Computed values

am-InGaZnO4, In atom (bonded to 6 O; 2.88 Å from the defect) at interstitial H (charge +1; as a hydroxyl; nearest metals In at 2.4 Å, In at 2.7 Å, Zn at 2.8 Å, Ga at 2.8 Å and In at 2.9 Å) by HSE06 on r²SCAN geometries (remark: such values missed their lab check, which had only other elements; a learned potential made the glass; the sign means little, as η is near 1) => C_Q(¹¹⁵In) 213 MHz
a-InGaO (In:Ga = 3:1), In atom (bonded to 6 O at 2.12 to 2.45 Å), pristine, quenched model 2 by LAK on r²SCAN geometries (remark: such values missed their lab check, which had only other elements; a learned potential made the glass) => C_Q(¹¹⁵In) -147 MHz
a-InZnO (In:Zn = 2:1), In atom (bonded to 6 O; 3.81 Å from the defect) at an O vacancy (charge 0; the missing O was bonded to 3 In; nearest metals In at 1.7 Å, In at 1.8 Å, In at 2.8 Å, In at 3.3 Å and In at 3.7 Å) by LAK on r²SCAN geometries (remark: such values missed their lab check, which had only other elements; a learned potential made the glass) => C_Q(¹¹⁵In) -300 MHz
amorphous In-Ga-Zn-O (In:Ga:Zn = 4:2:3), In atom (bonded to 5 O; to 6 O without the defect; 3.82 Å from the defect) at an O vacancy (charge +2; the missing O was bonded to 2 In, 1 Ga and 1 Zn; nearest metals Zn at 2.0 Å, In at 2.3 Å, In at 2.4 Å, Ga at 2.5 Å and Ga at 2.7 Å) by HSE06 on r²SCAN geometries (remark: such values missed their lab check, which had only other elements; a learned potential made the glass) => C_Q(¹¹⁵In) 280 MHz
a-InGaO (In:Ga = 1:1), In atom (bonded to 5 O and 1 H; to 6 O without the defect; 2.05 Å from the defect) at an O vacancy holding one H (charge -1; as H on metal; the missing O was bonded to 4 In; nearest metals In at 2.1 Å, In at 2.3 Å, In at 2.3 Å, In at 2.6 Å and Ga at 3.1 Å) by r2SCAN (remark: such values missed their lab check, which had only other elements; a learned potential made the glass; it may ionize in a larger cell; metals trap two of the electrons, and in HSE06 such forms are almost never as stable as charge +1) => C_Q(¹¹⁵In) 193 MHz, quadrupolar asymmetry 0.84
amorphous In-Ga-Zn-O (In:Ga:Zn = 2:2:1), In atom (bonded to 6 O; 4.00 Å from the defect) at interstitial H (charge -1; as H on metal; nearest metals Ga at 1.6 Å, In at 2.7 Å, Zn at 2.8 Å, In at 3.1 Å and Ga at 3.5 Å) by LAK on r²SCAN geometries (remark: such values missed their lab check, which had only other elements; a learned potential made the glass; usually not the lowest form at this charge; includes a lasting rearrangement of the glass) => C_Q(¹¹⁵In) 239 MHz
a-InZnO (In:Zn = 1:1), In atom (bonded to 6 O; 2.59 Å from the defect) at interstitial H (charge +1; as a hydroxyl; nearest metals In at 2.6 Å, Zn at 2.6 Å, In at 2.7 Å, In at 2.9 Å and In at 3.0 Å) by HSE06 on r²SCAN geometries (remark: such values missed their lab check, which had only other elements; a learned potential made the glass; includes a lasting rearrangement of the glass) => C_Q(¹¹⁵In) -213 MHz
amorphous In-Ga oxide (In:Ga = 2:1), In atom (with a share of the trapped electrons; neighbours O at 2.19, 2.30, 2.31, 2.38 and 2.53 Å; nearest metal In at 3.03 Å; 1.86 Å from the defect) at an O vacancy (charge 0; the missing O was bonded to 4 In; nearest metals In at 1.9 Å, In at 2.1 Å, In at 2.2 Å, In at 2.6 Å and In at 3.6 Å) by HSE06 on r²SCAN geometries (remark: such values missed their lab check, which had only other elements; a learned potential made the glass; it may ionize in a larger cell) => C_Q(¹¹⁵In) 209 MHz, quadrupolar asymmetry 0.46
amorphous In-Ga-Zn-O (In:Ga:Zn = 10:1:1), In atom (bonded to 4 O; to 5 O without the defect; 2.54 Å from the defect) at an O vacancy (charge +2; the missing O was bonded to 4 In; nearest metals In at 2.1 Å, In at 2.4 Å, In at 2.6 Å, In at 2.6 Å and Zn at 3.4 Å) by LAK on r²SCAN geometries (remark: such values missed their lab check, which had only other elements; a learned potential made the glass) => C_Q(¹¹⁵In) -275 MHz
amorphous In-Ga-Zn-O (In:Ga:Zn = 3:1:1), In atom (bonded to 5 O; to 6 O without the defect; 2.63 Å from the defect) at an O vacancy (charge +2; the missing O was bonded to 3 In; nearest metals In at 2.6 Å, In at 2.6 Å, In at 2.7 Å, In at 3.1 Å and In at 3.5 Å) by LAK on r²SCAN geometries (remark: such values missed their lab check, which had only other elements; a learned potential made the glass) => C_Q(¹¹⁵In) 132 MHz
amorphous In-Ga-Zn-O (In:Ga:Zn = 5:1:3), In atom (bonded to 5 O; to 6 O without the defect; 2.68 Å from the defect) at an O vacancy (charge +2; the missing O was bonded to 2 In and 2 Zn; nearest metals In at 2.4 Å, Zn at 2.5 Å, Zn at 2.5 Å, In at 2.7 Å and Zn at 3.0 Å) by LAK on r²SCAN geometries (remark: such values missed their lab check, which had only other elements; a learned potential made the glass) => C_Q(¹¹⁵In) 199 MHz
amorphous In-Ga-Zn oxide (In:Ga:Zn = 4:1:1), In atom (bonded to 6 O; 3.64 Å from the defect) at interstitial H (charge -1; as a hydroxyl; nearest metals Ga at 2.4 Å, In at 2.6 Å, In at 2.7 Å, In at 2.8 Å and In at 3.2 Å) by HSE06 on r²SCAN geometries (remark: such values missed their lab check, which had only other elements; a learned potential made the glass; metals trap two of the electrons, and in HSE06 such forms are almost never as stable as charge +1; includes a lasting rearrangement of the glass) => C_Q(¹¹⁵In) 252 MHz